Calculated properties

gas-phase protolysis TiHCpCl2 + H2 → TiH2CpCl + HCl / ωB97X-D3(BJ) / Ti-Cl distance (reacting bond in the first reactant): 2.21 Å / Ti-Cl Mayer bond order (reacting bond in the first reactant): 1.11 / Hirshfeld charge on the Ti in the first reactant: 0.33 e / H-H distance (reacting bond in the second reactant): 0.76 Å / H-H Mayer bond order (reacting bond in the second reactant): 1.00
reactant complex of the gas-phase ligand exchange Ti(N(CH3)2)2Cl2 + BH3 → TiH(N(CH3)2)2Cl + BH2Cl, singlet / ωB97X-D3(BJ) / Ti-Cl distance (bond that the reaction breaks): 2.31 Å / Ti-Cl Mayer bond order (bond that the reaction breaks): 0.79 / B-H distance (bond that the reaction breaks): 1.21 Å / B-H Mayer bond order (bond that the reaction breaks): 0.93 / Ti-H distance (bond that the reaction forms): 3.26 Å / Ti-H Mayer bond order (bond that the reaction forms): 0.00
gas-phase insertion Ti(N(CH3)2)2Cl2 + SiCl2 → Ti(N(CH3)2)2(SiCl3)Cl / ωB97X-D3(BJ) / Ti-Cl distance (broken bond, in the product): 3.86 Å / Ti-Cl Mayer bond order (broken bond, in the product): 0.04 / Ti-Si distance (new bond in the product): 2.49 Å / Ti-Si Mayer bond order (new bond in the product): 0.87 / Si-Cl distance (new bond in the product): 2.06 Å / Si-Cl Mayer bond order (new bond in the product): 1.14
the reactant complex of the gas-phase ligand exchange Ti(C2H5)Cl3 + Zn(C2H5)2 → Ti(C2H5)2Cl2 + Zn(C2H5)Cl, singlet / ωB97X-D3(BJ) / Ti-Cl distance (bond that the reaction breaks): 2.32 Å / Ti-Cl Mayer bond order (bond that the reaction breaks): 0.87 / Zn-C distance (bond that the reaction breaks): 2.06 Å / Zn-C Mayer bond order (bond that the reaction breaks): 0.61 / Ti-C distance (bond that the reaction forms): 2.38 Å / Ti-C Mayer bond order (bond that the reaction forms): 0.49